Na3Ba4AgTe3SeF4 [Cm], (101) surface
functional: r²SCAN+rVV10
γ_surf: 0.47 J m⁻²

Ti8N7 [Fm-3m]
functional: r2SCAN
B0: 264 GPa